Simulation summary

## Ga2Al4N3As3 [P3m1]
r²SCAN results
electronic density of states near the Fermi level (within about 0.4 eV): 0.061 states/eV per atom

## Zr3Bi2Sb [Cmcm]
M11-L results
electronic density of states near the Fermi level (within about 0.4 eV): 0.531 states/eV per atom